Computed values

Within HSE06, IrCu3 [P6_3/mmc, #194] is found to have an electronic DOS in a window of about ±0.2 eV centered on the Fermi energy of 0.506 states/eV per atom.